| crystal | symmetry | system | method | remark | surface energy referenced to the bulk and molecular H2 [J/m2] |
|---|---|---|---|---|---|
| wurtzite SiGe | P63mc | (10-10) surface, 16.9 Å film, hydrogen-capped | PBE | doubtful: it includes the strain energy of another functional's geometry | 0.229 |
| zinc-blende silicon carbide | - | (110) slab, 4.6-Å-thick slab passivated with hydrogen | PBEsol | - | -0.033 |